{"compound": "Ir3Co4(001) slab", "space_group": "P-1", "system": "slab thickness = 11.6 Å", "method": "PBEsol", "electron work function [eV]": 4.99}
{"compound": "Ba2CaS3(100) slab", "space_group": "Immm", "system": "slab thickness = 4.3 Å", "method": "r²SCAN", "valence band maximum below the vacuum level [eV]": 4.25}